DFT results

* Li₂TlLuO₄ (Pmc2₁, No. 26): r2SCAN, of the electrons alone refractive index 2.090, birefringence 0.160
* KLiHgS2 (P3m1): r2SCAN meta-GGA mean electron effective mass 0.19 electron masses
* Li₅As₂ (R3̄m, No. 166): r2SCAN meta-GGA formation energy -0.72 eV per atom
* CaInBr₃ (Cmcm, No. 63): r2SCAN+rVV10 mean mass of the heavier carrier 1.65 mₑ, ratio of the heavier carrier's mean mass to the lighter one's 3.17
* CaSn₂Cl₆ (P3̄1m, No. 162): r2SCAN meta-GGA formation energy -1.62 eV per atom
* Tc₆CoGe (P6̄m2, No. 187): r2SCAN meta-GGA volume 13.6 Å³ per atom
* BaZnGeSe₄ (I222, No. 23): r2SCAN meta-GGA formation energy -1.12 eV per atom
* CsHgScTe₃ (Cmcm, No. 63): r2SCAN meta-GGA volume 36.1 Å³ per atom
* antimony oxychloride (Pnma, No. 62): the Bethe-Salpeter equation (on r2SCAN's bands) binding energy of the lowest singlet exciton by the Bethe-Salpeter equation 0.365 eV, height of the first bright exciton above the lowest singlet 2 meV, separation of the lowest singlet from the first that isn't dark 0.000 meV
* BiScBr6 (R3), temperature: 300, bands: hse06, carriers: holes, doping: 19: r2SCAN's bands fitted to HSE06's (with spin-orbit coupling) band gap of the bands used, in HSE06 with spin-orbit coupling 3.18 eV
* BaPoO₃ (Imma, No. 74): HSE06 hybrid DFT calculated band gap 0.34 eV
* Li₁₁Si₆As₅Te₂₂ (P1, No. 1), gap: HSE06, wavelength: 589, thickness: 30: r2SCAN+rVV10 with independent particles and HSE06's gap, at long wavelengths long-wave refractive index by independent particles 3.49, long-wave birefringence by independent particles 0.346
* Li₂PbTeO₆ (R3, No. 146): r2SCAN meta-GGA density 6.76 g/cm³, energy above competing phases 9 meV/atom, cohesive energy 3.99 eV/atom
* PaRu (Cmcm, No. 63): r2SCAN meta-GGA formation energy -0.63 eV per atom
* ZrNiP (P63/mmc): r2SCAN, from the optical spectrum plasma energy of the free electrons 4.20 eV
* Zr₂CCl₂ (P3̄m1, No. 164): r2SCAN meta-GGA width of the hyperbolic range of photon energy 1.12 eV, chroma C* 21, lightness L* 64, redness a* 13, yellowness b* 17, least plasma energy over polarisations 0.28 eV